At the r²SCAN+rVV10 level, a T-phase (P42/nmc) ZrO2 (112) film with 8 layers of metal ions and vacuum on both sides (surface cell repeated 1 by 2, nothing adsorbed, indexed using cell edges of 3.6, 3.6 and 5.2 Å) (remark: not checked against measurements; it may have no barrier to the lower form; only metastable; the k-mesh can miss a band edge) shows an ionisation potential referenced to the higher of the two faces' vacuum levels of 6.21 eV, a depth of the valence band maximum below the lower of the two surface vacuum levels of 5.89 eV, an EA (higher-vacuum-level surface) of 2.54 eV, an electron affinity χ at the face with the lower vacuum level of 2.23 eV and a computed band-gap energy (counting any surface states) of 3.7 eV.
According to r²SCAN, GaAs (F-43m, cubic) (sheared along [1-10] on (110), cell otherwise free to relax) has a bond distance r_Ga–As (bond with the largest elongation, shear strain 17.5%) of 2.470 Å, a bond distance r_Ga–As (bond with the largest elongation, shear strain 21%) of 2.476 Å, a bond distance r_Ga–As (bond with the largest elongation, shear strain 24.5%) of 2.483 Å, a bond distance r_Ga–As (bond with the largest elongation, shear strain 28%) of 2.489 Å, a bond distance r_Ga–As (bond with the largest elongation, shear strain 31.5%) of 2.495 Å and a bond distance r_Ga–As (bond with the largest elongation, shear strain 35%) of 2.502 Å.
At the r²SCAN+rVV10 on rescaled rev-vdW-DF2 geometries level, inward diffusion of O at the Ni-terminated δ-Ni2Si(100) surface (axes b < a < c, the most weakly bound atom of an adsorbed layer of 5.7 O atoms/nm² (3 per cell), with the others left on the surface, from its most stable site up to 2.15 Å deep to that 2.15 to 4.3 Å deep) (remark: not checked against measurements; a whole plane shifted sideways, so it may depend on the slab's size) shows a ZPE-uncorrected overall barrier of 2.52 eV.
According to rev-vdW-DF2//r²SCAN+rVV10, the reaction InCp → C5H4In* + H* (by C-H scission; InCp = (cyclopentadienyl)indium) on clean Mo(110) surface (surface cell area 1.12 nm²) (remark: r2SCAN+rVV10 missed its lab check on barriers; a higher saddle may lie on the way) has a transition-state level, with the zero of energy at the separated reactants of -1.99 eV.
According to r²SCAN ΔSCF, an O atom (neighbours Ga at 1.80 Å (which has 4 O), Ga at 1.85 Å (4 O), Zn at 2.06 Å (4 O); 3.22 Å from the defect) at an O vacancy (charge +2; the missing O was bonded to 2 Ga and 1 Zn; nearest metals Ga at 1.8 Å, Zn at 2.0 Å, Ga at 2.7 Å, Zn at 3.0 Å and Zn at 3.5 Å) in amorphous indium gallium zinc oxide with an atomic ratio of In:Ga:Zn = 1:3:6 (remark: not checked against measurements; a learned potential made the glass; includes a lasting rearrangement of the glass; without the cell's charged background, about 0.2 eV higher per unit of positive charge) has an O 1s binding energy relative to the average for oxygen in the defect-free film of 0.05 eV.
According to r²SCAN+rVV10, lone tungsten atom on a free-standing one-layer 1T-TiS2 membrane with two S vacancies, one in each face and as near each other as possible (at the top of the penetration barrier) (remark: the spin state depends on the k-mesh) has an atomic moment of tungsten by Hirshfeld analysis of 0.07 μ_B and a total spin moment of the cell of 3.99 μ_B.
According to PBE0-D3(BJ)//ωB97X-D3(BJ), the gas-phase ion-pair formation e⁻ + CpH → C5H5⁺ (SMILES [C]1=CCC=C1) + H⁻ + e⁻ (parent molecule: cyclopentadiene) (remark: not checked against measurements) has an Eth (thermochemical, 0 K) of 12.39 eV.
At the PBE0-D3(BJ)/SMD//B3LYP-D4 level, the aqueous oxidation of the Ge-Ge bond of Ge(GeH3)(SiH3)(OH)-GeH3 (a cluster model of SiGe) by HO2⁻ (3 additional explicit waters, etchant concentration 1 mol L⁻¹, via a stepwise oxidation mechanism, not the lowest route located) (remark: this method missed its lab check; rough, as a constrained structure stands in for a saddle; ωB97M-V's barriers for Ge and SiGe are far above those from measured etch rates) shows a Gibbs energy of activation at 25 °C taken as the largest increase from the reactants or any preceding minimum of 73.2 kJ mol⁻¹.
According to transition-state theory on r²SCAN+rVV10, the reaction MoO2Br* + H2 → MoHO2* + HBr on β-Si3N4(0001) with 6.0 OH and 6.0 NH per nm², carrying the product of O-H* + MoO2Br2 → O-MoO2Br* + HBr (supercell area 1.50 nm², p_gas = 10 Pa) (remark: not checked against measurements; the reference surface relaxed to a lower form; the slab has a lower form) has an Arrhenius activation energy of the reaction from the adsorbed state at 250 °C of 1.32 eV, a log10 of the prefactor of the reaction from the adsorbed state in s⁻¹ at 250 °C of 10.1, a log10 of the rate constant from the adsorbed state in s⁻¹ at 250 °C of -2.6, a base-10 logarithm of the reverse rate coefficient in s⁻¹ at 250 °C of 10.5, an Ea,des of the gaseous product at 250 °C (Arrhenius) of 0.26 eV and a log10 of the prefactor of desorption of the gaseous product in s⁻¹ at 250 °C of 14.6.
According to r²SCAN-D4//ωB97X-D3(BJ), the gas-phase dissociation CHClBrI → CClBrI + H (remark: not checked against measurements) has a bond dissociation energy at 0 K of 3.67 eV.
At the harmonic transition-state theory on optB88-vdW//rev-vdW-DF2 level, the reaction Ru(CH2C(CH)CH2)(cymene)* → Ru(cymene)* + CH2C(CH)CH2* on Ru(0001) (cymene: p-cymene) (remark: the same calculation in rev-vdW-DF2 missed its lab check on barriers) shows a log10 kf(200 °C) in s⁻¹ of 8.9, a log10 kf(300 °C) in s⁻¹ of 9.6, a log10 kf(400 °C) in s⁻¹ of 10.1 and a log10 of the reverse rate coefficient in s⁻¹ per surface site at 300 °C, for unit coverages of the reacting species of 10.1.
At the transition-state theory on optB88-vdW//r²SCAN+rVV10 level, the reaction Si-H* + Hf(NMe2)4 → Si-NMe2* + HfH(NMe2)3 (Hf(NMe2)4 = tetrakis(dimethylamido)hafnium) at a full inhibitor layer of butylphosphonic acid (bound by BuPO3H2 + H* → PC4H10O3* + H2; 5.1 per nm²) on Si(100)-(2×1), with one H on each dimer atom (1.18 nm² cell, gas at 10 Pa) (remark: not checked against measurements; a surface atom is drawn up, over an unknown barrier; from a constrained structure, not a true saddle; other bonds change too; the final products' energy is unknown; with estimated vibrations) shows a log10 of the net turnover frequency in s⁻¹ at 150 °C, neglecting competing reactions of -60.7, a log10 of the net turnover frequency in s⁻¹ at 250 °C, neglecting competing reactions of -50.1 and a log10 of the net turnover frequency in s⁻¹ at 350 °C, neglecting competing reactions of -42.9.